DFT results

formula & system & method & remark & result \\
\hline
amorphous HfO$_{2}$ surface with an OH density of 6.7 nm⁻² & reaction O-H* + HfCl4 → O-HfCl3* + HCl at a full inhibitor layer of butyltrihydroxysilane (bound by Si(nBu)(OH)3 + OH* → SiC4H11O3* + H2O; 4.2 per nm²), less one molecule per cell,, 10 Pa gas pressure, 1.19 nm² cell & transition-state theory on optB88-vdW//r²SCAN+rVV10 & not checked against measurements; from a constrained structure, not a true saddle; one patch of a glass that a learned potential made; the reference layer relaxed to a lower form; the separated products may be too high; with estimated vibrations & log10 of the net rate per site in s⁻¹, ignoring competing reactions (150 °C) -3.7; log10 of the net rate per site in s⁻¹, ignoring competing reactions (250 °C) -0.6; log10 of the net rate per site in s⁻¹, ignoring competing reactions (350 °C) 1.1 \\
methylated amorphous SiO2 (a model of SiOCH), with 2.8 Si-CH3 and 1.4 OH per nm², carrying the product of O-H* + CoCp(CO)2 → O-Co(CO)2* + CpH & H2 adsorbed, 1.45 nm² cell, gas at 10 Pa & transition-state theory on ωB97M-V//r²SCAN+rVV10 & not checked against measurements; a structure isn't fully relaxed; one patch of a glass that a learned potential made; the slab may have a lower form & log10 of the equilibrium fractional coverage by the intact molecule, ignoring reactions (250 °C) -7.7 \\
clean TiN(100) & Mo(CO)6 adsorbed on a full inhibitor layer of butylamine (bound by BuNH2 → C4H10N* + ½ H2; 5.6 per nm²), 1.78 nm² supercell & r²SCAN+rVV10 & not checked against measurements; its electronic state is in doubt & molecular adsorption energy (negative if bound) -0.32 eV \\
clean W(110) surface & reaction [C6H6N]* + Hf(MeCp)2Me2 → Me* + [C6H6N]Hf(MeCp)2Me* (Hf(MeCp)2Me2 = dimethylbis(methylcyclopentadienyl)hafnium) at a full inhibitor layer of aniline (bound by aniline → C6H6N* + ½ H2; 2.7 per nm²), 10 Pa gas pressure, 1.48 nm² cell & transition-state theory on r²SCAN+rVV10 & not checked against measurements; the product can fall back, so it assumes a further step that takes 1 s; with estimated vibrations & log10 of the net rate per site in s⁻¹, ignoring competing reactions (150 °C) -2.2; log10 of the net rate per site in s⁻¹, ignoring competing reactions (250 °C) -4.3; log10 of the net rate per site in s⁻¹, ignoring competing reactions (350 °C) -6.2 \\
clean Mo(110) surface & reaction [O]* + Mo(CO)6 → [O]Mo(CO)5* + CO at a full inhibitor layer of acetic acid (bound by AcOH → C2H3O* + O* + ½ H2; 3.9 per nm²), 10 Pa gas pressure, 1.54 nm² cell & transition-state theory on rev-vdW-DF2//r²SCAN+rVV10 & not checked against measurements; from a constrained structure, not a true saddle; the top may be a constrained point on the way into the layer; with estimated vibrations & Arrhenius activation energy of the reaction from the adsorbed state (250 °C) 1.00 eV; log10 of the rate constant of the reaction from the adsorbed state in s⁻¹ (250 °C) -0.7; log10 of the reverse rate constant in s⁻¹ (250 °C) 2.2; log10 of the reaction probability per collision (250 °C) -13.9 \\
bare Ru(0001) & reaction Al(iBu)3 → Al(iBu)2* + iBu* (Al(iBu)3 = triisobutylaluminium) at a full inhibitor layer of aniline (bound by aniline → C6H6N* + ½ H2; 1.9 per nm²), less one molecule per cell,, 1.57 nm² cell & optB88-vdW//r²SCAN+rVV10 & not checked against measurements; from a constrained structure, not a true saddle & transition-state energy (relative to the separated reactants) -2.21 eV \\
clean Cu(111) surface & reaction HfCp(OMe)3 → Hf(C5H5)(OMe)2* + OMe* (HfCp(OMe)3 = (cyclopentadienyl)trimethoxohafnium) at a full inhibitor layer of butanethiol (bound by BuSH → C4H9S* + ½ H2; 6.1 per nm²), less one molecule per cell,, 1.48 nm² supercell & rev-vdW-DF2//r²SCAN+rVV10 & not checked against measurements; the inhibitors move aside, over an unknown barrier & transition-state energy (relative to the separated reactants) 2.42 eV; activation barrier (from the adsorbed state) 3.09 eV; shift of the transition-state energy by the inhibitor (inhibited less uninhibited surface, each at its best site) 2.58 eV \\